Simulation summary

Crystal & Space group & Functional & Remark & Result \\
\hline
Bi4S2TeSeCl4 & No. 8 & rev-vdW-DF2 & - & atomic volume 29.8 A^3/atom \\
Ni5Mn4 & No. 139 & GAM & not the ground state & computed bandgap energy 0.00 eV \\